Within HSE06 on r²SCAN geometries, substitutional Pb on the Si site at a perfect screw dislocation in Si (#227) (Burgers vector 1/2⟨110⟩, line along ⟨110⟩, core structure: glide set, reconstructed with a double period, one defect per 15.4 Å of line) (remark: not checked against measurements) is found to have an equilibrium charge state q at the dislocation core for E_F = E_VBM + E_g/2 of 0.00 e and a thermodynamically stable defect charge state in bulk, midgap Fermi level of 0.00 e.

Within harmonic transition-state theory on optB88-vdW//rev-vdW-DF2, the AlH(CH₃)₂* → Al(CH₃)₂* + H* step on RuAl(100) with Al termination and 3.1 Cp per nm² preadsorbed (supercell area of 1.61 nm²) (remark: the same calculation in rev-vdW-DF2 missed its lab check on clean surfaces' barriers; any barrier to entering the layer is left out) is found to have a log10 of the reactive sticking coefficient at 300 °C, neglecting site blocking by the layer of -6.0.

Rh_W in WN (#221) (Δμ_i ≤ 0 and vacancy E_f ≥ 0 as the only bounds on the rich limits, no limits from other compounds) was studied in PBEsol on r²SCAN geometries (remark: not checked against measurements), where its solution energy of Rh under W-rich conditions, relative to bulk Rh equals 2.16 eV and its solution energy of Rh under N-rich conditions, relative to bulk Rh equals 1.07 eV.

Within RPBE, a near-interface Si dangling bond with three O back-bonds at SiO₂/Si-strained Si₀.₅Ge₀.₅(001) (3.6 Å into the amorphous SiO2 from interface 2, total charge 0, reaction: Si-Cl + H2O → Si-OH + HCl) (remark: one path at one site in one model; not checked against measurements) is found to have a back-reaction barrier, E_b,rev of 1.25 eV.

An O atom (bonded to 1 In and 3 Zn; 2.98 Å from the defect) at an O vacancy with one H 2.3 Å away (charge -1; as H on metal; the missing O was bonded to 1 Ga and 3 Zn; the metals nearest to the vacant site are Ga at 1.5 Å, Zn at 1.7 Å, Zn at 1.7 Å, Zn at 2.6 Å and In at 3.4 Å) in amorphous In-Ga-Zn oxide (In:Ga:Zn = 1:3:6) was studied in LAK on r²SCAN geometries (remark: such values missed their lab check; a learned potential made the glass; metals trap two of the electrons, and in HSE06 such forms are almost never as stable as charge +1), where its ¹⁷O C_Q equals 1.23 MHz.

Cl on O's site next to Y on Al's site in alpha-Al2O3 (R-3c) (charge +2, spin 1/2, about C1 symmetry, nucleus: Al with 6 O at 1.84 to 1.96 Å, 1.93 Å from the atom with the most spin) was studied in PBEsol on HSE06 geometries (remark: the isotropic part lacks core polarization), where its a_iso(²⁷Al) equals -11.4 MHz and its axial part b of the aluminum-27 hyperfine interaction (A∥ = A_iso + 2b) equals 1.18 MHz.

Within ωB97X-D3(BJ), the product complex of the gas-phase ligand exchange Ru(Me-amd)2(CO)2 + SiH2I2 → Ru(Me-amd)I(CO)2 + SiH2IN(C(CH3)(NCH3))(CH3) (singlet; Me-amd: N,N'-dimethylacetamidinate) is found to have a d(Si–N) for the bond formed by the reaction of 1.81 angstrom and a MBO(Si–N) for the bond formed during the reaction of 1.56.

Within DFT (r2SCAN), Sr_Zr-Ge_Zr in m-ZrO₂ (charge -2, atom: Ge with 6 O at 1.81 to 2.07 Å, part of the defect) is found to have a ground-state q_Bader(Ge) of 2.49 e.